Simulation summary

| compound | symmetry | system | functional | result |
|---|---|---|---|---|
| HgCd3S3Se | P3m1 | - | r²SCAN | min. optical phonon freq. at Γ (imag. as negative) 24.39 cm^-1 |
| Na2Au2PbGe | Cm | +4.5% biaxial strain in the (001) plane | PET-OMAD-S (machine-learned potential) | strain energy per atom 17.30 meV/atom; average in-plane stress (tensile positive) 2.689 GPa |